First-principles data

compound	symmetry	functional	mean distance between the Co site and its first-shell neighbors [Å]
Co3Ni3GeSi2	Pm	PBEsol	2.534